Within HSE06 on r2SCAN geometries, an O atom (bonded to 4 In at 2.15 to 2.34 Å) in amorphous In2O3 (defect-free, quenched sample 3) (remark: such values missed their lab check; a learned potential made the glass) is found to have a ¹⁷O C_Q of 1.83 MHz.
the reaction Rh(CH2CHCHCH2)(Cp)* + O* → Rh(CH2CHCCH2)(Cp)* + OH* on Rh(211) was studied in r2SCAN+rVV10//rev-vdW-DF2 (remark: the same calculation in rev-vdW-DF2 missed its lab check; the slab's lower magnetic state isn't used), where its activation barrier from reactants adsorbed at infinite separation equals 1.28 eV.
ZrO₂ (polar orthorhombic, Pca2_1) with Si on 6.25% of cation sites, dopants filling adjacent cation planes in turn, the planes perpendicular to the orthorhombic c axis of the polar phase (stress-free, Zr30Si2O64 cell, uniform polarization reversal through the tetragonal structure) was studied in HSE06 on r2SCAN+rVV10 geometries, where its calculated VBM–CBM gap (at the transition state) equals 5.51 eV.
The exchange of a host Si atom with a neighboring Si vacancy in orthorhombic rhodium monosilicide (Pnma, #62) (3.71 Å jump with fractional vector -0.5, 0, -0.39) was studied in PBEsol + a wind-force scattering model (remark: the same calculation in r2SCAN missed its lab check; may be far off, as the crystal has few carriers; the calculated sign isn't robust; its sign is often wrong in transition metals), where its electron-wind coefficient K = Z*_wind ρ for current along the jump (negative for a push along the electron flow) equals -96 μΩ-cm.
Hafnium on a scandium site at an antiphase domain boundary lying on (111) in cubic scandium trialuminide (Pm3̄m, #221) (with a shift of 1/2[1-10]) was studied in RPBE on r2SCAN geometries (remark: not checked against measurements), where its E_seg at the site nearest the fault plane, negative for binding equals -0.147 eV.
An Ir dopant on a Hf site in polar orthorhombic hafnium dioxide (Pca2₁, #29) was studied in r2SCAN with HSE06 band edges (remark: spin-orbit coupling matters here, and is left out; less sure for a partly filled d or f shell; the host's gap may be too narrow), where its transition level ε(-1/-3) measured from the VBM equals 4.02 eV and its transition level ε(-1/-3) measured down from the CBM equals 2.07 eV.
Within r2SCAN meta-GGA, an O atom (bonded to 2 In, 1 Ga and 1 Zn; 3.98 Å from the defect) at interstitial H (charge +1; as a hydroxyl; nearest metals Zn at 2.5 Å, In at 2.6 Å, Ga at 2.6 Å, Zn at 2.6 Å and Zn at 2.8 Å) in amorphous InGaZnO₄ with a low mass density of 4.75 g cm⁻³ (remark: such values missed their lab check; a learned potential made the glass; includes a lasting rearrangement of the glass; the sign means little, as η is near 1) is found to have a ¹⁷O C_Q of 2.45 MHz and an EFG asymmetry parameter η of 0.95.
Within r2SCAN+rVV10, O adatom defect on a suspended 1T-ZrSe₂ monolayer (remark: the same atoms are lower as another defect; a lower state was found; not checked against measurements) is found to have a binding energy of the free neutral atom to the sheet (positive if bound) of 1.78 eV.
The reaction SiH2(g) → SiH2* (addition to dangling bonds; the Si atom bridges the two sites) at the two atoms of one dimer (bare Ge and bare Ge) on otherwise Cl-terminated Ge(001)-(2×1) (2.56 nm² cell) was studied in HSE06-D3(BJ)//r2SCAN+rVV10 (remark: not checked against measurements; a structure isn't fully relaxed), where its overall reaction energy, from the separated reactants to the product equals -3.34 eV.
A Zn atom (bonded to 3 O; 3.27 Å from the defect) at an O vacancy holding one H (charge +1; as H on metal; the missing O was bonded to 1 In, 1 Ga and 1 Zn; nearest metals Ga at 1.8 Å, Zn at 2.0 Å, In at 2.5 Å, Zn at 3.3 Å and In at 3.8 Å) in amorphous In-Ga-Zn oxide (In:Ga:Zn = 5:1:6) was studied in r2SCAN meta-GGA (remark: such values missed their lab check; a learned potential made the glass), where its ⁶⁷Zn quadrupolar coupling constant C_Q equals 50.1 MHz and its EFG asymmetry parameter η equals 0.23.
The reaction C5H13O2Si* + H* → C3H8 + C2H6O2Si* at a full inhibitor layer of trimethoxy(propyl)silane (bound by Si(nPr)(OMe)3 + H* → SiC5H13O2* + CH4O; 2.0 per nm²) on a-TiO₂ slab with 4.1 surface OH per nm² (1.46 nm² cell) was studied in transition-state theory on r2SCAN+rVV10 (remark: this method missed its lab check on layers' densities and losses; a higher saddle may lie on the way; one patch of a glass that a learned potential made; other bonds change too; the loss may only thin the layer), where its log10(net TOF / s⁻¹) at 150 °C, without competing reactions equals -8.1, its log10(net TOF / s⁻¹) at 250 °C, without competing reactions equals -4.0, its log10(net TOF / s⁻¹) at 350 °C, without competing reactions equals -1.2 and its log10(net TOF / s⁻¹) at 450 °C, without competing reactions equals 0.8.
the gas-phase dissociation MoO2EtCl → MoO2Et + Cl was studied in B2GP-PLYP-D3(BJ)//ωB97X-D3(BJ) (remark: not checked against measurements), where its bond dissociation energy D_0 equals 4.46 eV.
Within r2SCAN-D4/SMD//B3LYP-D4, Ga–As oxidation by H₂O₂(aq) in GaAs modeled as the Ga(OH)₂(H₂O)-AsH₂ cluster (1 further explicit water, etchant at 1 mol/L, multistep oxidation) (remark: this method missed its lab check; B3LYP-D4 and ωB97M-V disagree, so the saddle may be misplaced; the metal has fewer neighbors than in many solids, so may react far more easily than its film; the metal may hold too few waters; ωB97M-V's barriers on metals are below measured ones) is found to have a Δ‡G at 25 °C (greatest increase from the reactants or any preceding local minimum) of 64.6 kJ mol⁻¹ and a log₁₀(k_TST/s⁻¹) per bond (25 °C, [etchant] = 1 M) of 1.5.
The band of the bend of SiH bonded to three Si (8 modes per cell) at the reacting site after the step Si-H* + MoO2Cl2 → Si-MoO2Cl* + HCl on Si(110) with a full monolayer of H in on-top sites (1.3 nm² cell) was studied in rev-vdW-DF2 (remark: the product may have lower forms), where its intensity-weighted band center in the harmonic approximation equals 607 cm^-1.
the gas-phase dissociation NbF5(OH2)⁻ → NbF4(OH2)⁻ (as loosely held pieces) + F was studied in ωB97M-V//ωB97X-D3(BJ) (remark: not checked against measurements), where its dissociation energy at 0 K equals 5.61 eV.
Within HSE06 ΔSCF on r2SCAN geometries, a Zn dopant on a Cu site in cubic dicopper oxide (Pn3̄m, #224) (charge +1, atom: O with 1 Zn at 1.85 Å and 3 Cu at 1.85 Å, 1.9 Å from the defect) (remark: such values missed their lab check) is found to have a binding-energy shift of the O 1s photoemission peak from its position in the defect-free material of 0.98 eV.